DFT results

| formula | case | functional | remark | result |
|---|---|---|---|---|
| fluorinated monoclinic HfO2(-111), with 18.3 F per nm² | F atom (in F3S, which has no bond to the surface; bonded to S; one of 3 alike) of reacted SF4 (split into F3S (with no bond to the surface) and F (on Hf)), coverage 0.76 per nm² | HSE06 ΔSCF on r2SCAN+rVV10 geometries | its lab check passed, but had no case like this; the surface is metastable, as it has a lower form; other products may be lower | core-level F 1s binding energy (from the vacuum level of the adsorbate-free surface, calibrated to one measured line) 696.03 eV |
| bare Mo(110) | F atom (in C2H6FSi; bonded to Si, and to Mo of the surface) of reacted SiMe3F (split into C2H6FSi (on Mo) and CH3 (on Mo)), coverage 0.89 per nm² | r2SCAN ΔSCF on r2SCAN+rVV10 geometries | its lab check passed, but had no case like this; other products may be lower | core-level F 1s binding energy (from the Fermi level, calibrated to one measured line) 685.55 eV |
| bare (0001) face of beta-Si$_3$N$_4$ | F atom (bonded to Si; the higher in binding energy of 2 such) of intact adsorbed SiF4, coverage = 0.67/nm2 | r2SCAN ΔSCF on r2SCAN+rVV10 geometries | its lab check passed, but had no case like this; the surface is metastable, as it has a lower form; partly dissociated, with a bond stretched by over 18%; at best metastable, as a reacted form is lower | core-level F 1s binding energy (from the vacuum level of the adsorbate-free surface, calibrated to one measured line) 693.37 eV |
| bare hexagonal La2O3(0001) | F atom (in F4S; bonded to S, and to La of the surface; F-S 1.85 Å, F-surface La 2.73 Å) of reacted SF6 (split into F4S (on La) and 2 × F (on La)), coverage 0.83 per nm² | r2SCAN ΔSCF on r2SCAN+rVV10 geometries | its lab check passed, but had no case like this; other products may be lower; a little less sure, as it converged slowly | core-level F 1s binding energy (from the vacuum level of the adsorbate-free surface, calibrated to one measured line) 689.81 eV |